Computed values

Calculations on Cu4Zn2SnGeSe8 (Amm2) with r²SCAN yield a mass per unit volume of 5.580 g/cc, an average nearest-neighbor distance of 2.421 Å, a unit cell dimension a of 7.977 Å, a lattice parameter b of 7.970 Å, a cell length c of 11.31 Å and an average distance from Sn to its 4 nearest neighbors of 2.567 Å.
Calculations on In4TeS3 (Fmm2) with HSE06 yield a mass per unit volume of 5.008 g/cc, an average nearest-neighbor distance of 2.746 Å, a unit cell dimension a of 6.755 Å, a lattice parameter b of 11.57 Å, a cell length c of 11.59 Å and an average distance from Te to its 2 nearest neighbors of 2.794 Å.
Calculations on Mg₂GeSe₄ (Fd3̄m) with r²SCAN yield a mass per unit volume of 4.509 g/cc, an average nearest-neighbor distance of 2.490 Å, a unit cell dimension a of 10.88 Å and an average distance from Ge to its 4 nearest neighbors of 2.411 Å.
Calculations on Pb₂HfZr₅O₁₄ (Pm) with r²SCAN yield a mass per unit volume of 6.503 g/cc, an average nearest-neighbor distance of 2.047 Å, a unit cell dimension a of 7.051 Å, a lattice parameter b of 4.000 Å, a cell length c of 11.63 Å and a conventional unit cell angle β of 97.74 °.